isolated system of one neutral calcium atom and one neutral zirconium atom, lowest electronic state found, spin-unrestricted; scalar-relativistic Hartree-Fock (remark: unlike r2SCAN's); excess of α over β electrons at an interatomic distance of 0.25 Å: 4
4-layer stack of BN in Ab Bc Ca Ab stacking, sites lettered from the bottom, anions in capitals, doped by two symmetric gates, carriers at 300 K, atoms held fixed; r2SCAN+rVV10 (remark: not checked against measurements); share of the doped holes in layer 1 from the bottom at p_2D = 3×10¹³ cm⁻²: 0.56; share of the doped holes in layer 2 from the bottom at p_2D = 3×10¹³ cm⁻²: 0.12; share of the doped holes in layer 3 from the bottom at p_2D = 3×10¹³ cm⁻²: 0.09; share of the doped holes in layer 4 from the bottom at p_2D = 3×10¹³ cm⁻²: 0.23; share of the doped holes in layer 1 from the bottom at p_2D = 1×10¹³ cm⁻²: 0.75; share of the doped holes in layer 2 from the bottom at p_2D = 1×10¹³ cm⁻²: 0.17
a-InGaZnO4 (low density, 5.53 g/cc), O atom (bonded to 2 In, 1 Ga and 1 Zn at 1.85 to 2.30 Å), defect-free, quenched sample 8; HSE06 on r2SCAN geometries (remark: such values missed their lab check; a learned potential made the glass); ¹⁷O C_Q: 3.80 MHz
wurtzite-type GaN with lithium substituted on 4.17% and hafnium on 8.33% of the cation sites, stress-free, one quasi-random Ga42Hf4Li2N48 cell; r2SCAN (remark: the same calculation in HSE06 missed its lab check); calculated band gap E_g (counting any defect levels): 1.90 eV
thermal ALD, film: MoSi2, starting surface: tetragonal MoSi2(112), Si-terminated, pulse sequence: MoI4, Si2H6, doses: 10 Pa for 2 s then 100 Pa for 10 s, with 5 s purges; a mean-field microkinetic model on rev-vdW-DF2 (worse than guessing on published processes) (remark: this model missed its lab check; growth from the precursor alone may be false; some by-products' volatility is assumed; saturation is unsure, as dense layers rebuild the surface; self-limited growth; the amount may depend on the film's assumed reach); net number of Mo atoms deposited per unit area per cycle at 200 °C: 5.6 atoms/nm²; net number of Si atoms deposited per unit area per cycle at 200 °C: 9.2 atoms/nm²; net number of Mo atoms deposited per unit area per cycle at 300 °C: 13 atoms/nm²; net number of Si atoms deposited per unit area per cycle at 300 °C: 27 atoms/nm²
gaseous La(iPrCp), name: (isopropylcyclopentadienyl)lanthanum; binary-encounter-Bethe (BEB) theory on Hartree-Fock orbitals with an ωB97M-V threshold (remark: not checked against measurements; its ionization threshold is unsure; Hartree-Fock's electronic state may differ from DFT's; a ground state's spin is unsure; spin-contaminated); total electron-impact ionization cross section at 8 eV: 3.92 Å²; total electron-impact ionization cross section at 10 eV: 6.03 Å²; total electron-impact ionization cross section at 12 eV: 7.89 Å²; total electron-impact ionization cross section at 15 eV: 10.4 Å²; total electron-impact ionization cross section at 20 eV: 15.0 Å²; total electron-impact ionization cross section at 30 eV: 21.1 Å²
(OH)_Se in free-standing monolayer 2H-WSe2; r2SCAN+rVV10 (remark: such values missed their lab check); donor level (+1/0) above E_v: 1.18 eV; donor level (+1/0) below E_c: 0.52 eV; vacuum-aligned ε(+1/0): -4.16 eV; acceptor level (0/−1) above E_v: 1.73 eV; acceptor level (0/−1) below E_c: -0.03 eV; vacuum-aligned ε(0/-1): -3.61 eV
the reaction SiH2CH3* → SiHCH3* + H* on Mo(110); rev-vdW-DF2 (remark: this method missed its lab check); forward activation barrier from the adsorbed reactant: 0.07 eV